DFT results

r2SCAN+rVV10 predicts that the reaction CH3* → CH3(g) (desorption of a radical) at a surface In atom on otherwise clean InP(111)A 2×2 surface (with a bare neighbouring P atom, 1.80 nm² surface cell) has an initial-state length of the breaking In–C bond of 2.17 angstrom.